DFT results

Sn₂SiGeN₄ (Cm, #8) by HSE -> conduction-band effective mass 0.29 m_0
triclinic La₂W₂O₉, phosphorus on the oxygen site (P_O) (site 7 of 9), substituted fraction x = 1/18 by r2SCAN+D3(BJ)-ATM -> ΔE_sub 6.46 eV
Y-Hf-Rh compound Y₂HfRh₂ (P4/mbm, #127) by vdW-DF-cx -> average DOS within approximately ±0.2 eV of the Fermi level 0.737 states/eV per atom
CaO₄Cl₂ (Ccce, #68) by DFT-LDA -> hole effective mass mh* harmonically averaged over directions 2.844 m_0
PdTl₂F₆ (palladium thallium fluoride) (P-3m1, #164) by r2SCAN+SOC -> calculated minimum direct band gap 2.090 eV
RhInBi (F-43m) by r²SCAN -> heat of formation -0.27 eV per atom
ferroelectric lithium niobate, erbium on the niobium site (Er_Nb), substituted fraction x = 1/8 by GGA-PBEsol -> total magnetic moment per cell 5 Bohr magnetons, maximum spin magnetic moment on a single atom 3.144 Bohr magnetons
SrNiAl2 (R3m), (11-20) surface, 4.2 Å film by r²SCAN -> calculated E_gap 0.00 eV